Computed values

We ran LDA on P replacing Ge in tetragonal Si2CGe in P-4m2 (1-in-8 replacement) (remark: doubtful: it includes the strain energy of another functional's geometry) and found that its substitution energy E_sub is -0.6 eV.
We ran PET-OMAD-S (machine-learned potential) on Hf replacing Zr in trigonal ZrTi2N3 in P-3m1 (1-in-4 replacement) and found that its substitution energy E_sub is 0.0 eV.